Compound  Symmetry  Case  Functional  Remark  Mg 2p core-electron binding energy shift (ΔCEBE) relative to the pristine lattice [eV]  Initial-state contribution to the Mg 2p core-level shift relative to the perfect crystal [eV]  Final-state relaxation contribution to the Mg 2p BE shift from the perfect-lattice value [eV]
MgO  Fm-3m  interstitial O, charge -2, atom: Mg with 7 O at 1.83 to 2.43 Å, 1.8 Å from the defect  r2SCAN ΔSCF  such values missed their lab check, which had only other elements; the frozen core may make Mg's shifts 10 to 20% too large  -1.57  -1.56  -0.01